Calculated properties

rev-vdW-DF2//r2SCAN+rVV10 run on InMe3 adsorbed on Si0.5Ge0.5(100), with OH on each dimer's Si and H on its Ge, on alternate sides of the row, coverage 0.82 per nm², reacted: split into InC2H6 (on Ge and O) and CH3 (on Si), 1 In-C bond opened (remark: not checked against measurements; one random arrangement of the alloy; other products may be lower) finished: reactive adsorption energy from the gas (negative if exothermic) = -1.25 eV
r2SCAN+rVV10//rev-vdW-DF2 run on CH₂CC* → CHCC* + H* on the Si-terminated Mo₅Si₃(110) surface (remark: the same calculation in rev-vdW-DF2 missed its lab check) finished: activation barrier from the adsorbed reactant = 1.14 eV
ωB97M-V//ωB97X-D3(BJ) run on gaseous MoOCl(OtBu), name: (tert-butoxo)chlorooxomolybdenum finished: Mo 4d share of the orbital emptied by vertical ionization = 65 %, Cl 3p share of the orbital emptied by vertical ionization = 15 %, O 2p share of the orbital emptied by vertical ionization = 15 %, root-mean-square radius of the orbital emptied by vertical ionization = 1.6 Å
HSE06 on r2SCAN geometries run on Si3Ge (P-4m2) with P on 2.08% of the Si sites (7.5×10²⁰ cm⁻³), ordered alloy, periodic array of neutral dopants, site beside 4 Si, at the undoped r2SCAN lattice, site symmetry -42m, no spin-orbit coupling (remark: this method missed its lab check; another form is close in energy, and other methods may prefer it; the sampled k-points may miss some valleys) finished: Fermi level above the valence band edge = 1.275 eV, optical effective mass of the electrons = 0.439 m_e, unscreened plasma energy = 1.54 eV
transition-state theory on r2SCAN+rVV10 run on amorphous SiO2 with 4.1 OH per nm², reaction O-H* + HfCp2Cl2 → O-Hf(C5H5)2Cl* + HCl (HfCp2Cl2 = dichlorobis(cyclopentadienyl)hafnium) at a full inhibitor layer of bis(dimethylamino)dimethylsilane (bound by SiMe2(NMe2)2 + H* → SiC4H12N* + C2H7N; 2.1 per nm²), less one molecule per cell,, 1.45 nm² cell, gas at 10 Pa (remark: not checked against measurements; one patch of a glass that a learned potential made; the reference layer relaxed to a lower form; the slab has a lower form; with estimated vibrations) finished: log10 of the net rate per site in s⁻¹, ignoring competing reactions (150 °C) = -6.6, log10 of the net rate per site in s⁻¹, ignoring competing reactions (250 °C) = -5.8, log10 of the net rate per site in s⁻¹, ignoring competing reactions (350 °C) = -5.2
transition-state theory on r2SCAN+rVV10 run on W (110), bare, HfCl4 adsorbed on a full inhibitor layer of 1,2,4-triazole (bound by triazole → C2H3N3*; 2.7 per nm²), less one molecule per cell,, 1.48 nm² periodic slab model (remark: not checked against measurements; with estimated vibrations) finished: Arrhenius activation energy of molecular desorption (250 °C) = 3.33 eV, log10 of the prefactor of molecular desorption in s⁻¹ (250 °C) = 18.3, log10 of the rate constant of molecular desorption in s⁻¹ (150 °C) = -21.3, log10 of the rate constant of molecular desorption in s⁻¹ (250 °C) = -13.7, log10 of the rate constant of molecular desorption in s⁻¹ (350 °C) = -8.6
RPBE + dilute-defect thermodynamics with r2SCAN vibrations run on Al2Lu (Fd-3m), Al on Lu's site (remark: not checked against measurements) finished: log10 of the equilibrium concentration per lattice site at 400 °C (stoichiometric crystal) = -9.8, log10 of the equilibrium concentration per lattice site at 400 °C (0.2 at.% excess Al) = -2.7, log10 of the equilibrium concentration per lattice site at 400 °C (0.2 at.% excess Lu) = -16.9
rev-vdW-DF2//PBE0-D3(BJ) run on gas-phase reaction CH3CH(OH)CH2NCH2 → CH3CHCHNCH2 + H2O (remark: the same calculation in ωB97M-V missed its lab check on main-group barriers) finished: activation enthalpy at 298 K (one step) = 216.5 kJ/mol